Crystal & Space group & Case & Functional & Computed largest eigenvalue gap in the neighborhood of the Fermi level [eV] & Computed energy of the lowest unoccupied state relative to the highest occupied state [eV] \\
\hline
cesium barium tin telluride (Cs$_2$BaSn$_2$Te$_4$) & C2/m, #12 & - & AM05 & 0.691 & 0.691 \\
barium scandium bismuth oxide (Ba$_2$ScBiO$_6$) & R-3, #148 & Cl incorporated on the O sublattice (ClO), 1 in 18 & HLE17 & 2.190 & 0.324 \\